interstitial C near the interface of SiO2 on the polar faces of 4H-SiC (model 3), 0.6 Å into the amorphous SiO2 from interface 2, the C face, (000-1), of 4H-SiC against SiO2, bonded to 1 C + 1 O at charge +2, bonded to 1 C + 1 H + 1 O + 1 Si at charge -2; DFT-r2SCAN (remark: one site in one model; one charge is only metastable; includes a wider rearrangement of the stack; the defect moves or rebonds away from this site; the same calculation in HSE06 missed its lab check); ε(0/-2) − E_VBM, 4H-SiC 2.81 eV
fluorinated monoclinic HfO2(-111), with 18.3 F per nm², Cl atom (bonded to Zr, and to Hf of the surface) of intact adsorbed ZrCl4, coverage 0.76 per nm²; r2SCAN ΔSCF on r2SCAN+rVV10 geometries (remark: not checked against measurements; the surface is metastable, as it has a lower form; partly dissociated, with a bond stretched by over 18%); Cl 2p3/2 core-electron binding energy shift (ΔCEBE) relative to Cl bound to Zr in an isolated ZrCl4 molecule -1.25 eV; initial-state contribution to the chlorine 2p3/2 chemical shift from chlorine bonded to zirconium in ZrCl4 vapour -0.09 eV; final-state component ΔE_final of the Cl 2p3/2 shift from Cl bonded to Zr in ZrCl4 gas -1.16 eV
aqueous reaction Si(NH2)2(OH)-NHSiH3 + HF + CH3COOH (Si–N cleavage, silicon nitride cluster model), 3 additional explicit water molecules, 1 M preassociated etchant, alternative associative pathway, not the lowest path found; r2SCAN-D4/SMD//B3LYP-D4 (remark: this method missed its lab check; ωB97M-V's Si-N barriers are far below those from measured etch rates); Gibbs free energy barrier at 25 °C (largest rise from the reactants or any preceding minimum) 50.0 kJ mol⁻¹
an adlayer of EtCp on Al-terminated NiAl(100), 1.0 nm² cell; rev-vdW-DF2 (remark: not checked against measurements; at best metastable in rev-vdW-DF2; a forced packing, past saturation); mean formation energy per adsorbate at 5.0 per nm², against CH4(g) and H2(g) 6.41 eV